Computed values

[HSE06] InAsO3 (Pnma): formation energy from the elements = -1.35 eV atom⁻¹
[HSE06] Cu2HgSiTe2S2 (C2, monoclinic): computed band-gap energy = 1.05 eV
[r2SCAN] ZrTiAl (P63/mmc): mass per unit volume = 4.96 g cm⁻³, decomposition energy (negative if stable) = 36 meV per atom, E_coh = 5.01 eV atom⁻¹, electronic density of states at the Fermi level N(EF) = 0.93 per eV per atom
[r2SCAN] Ag2IrO4 (P2/m, monoclinic): K0 = 32 GPa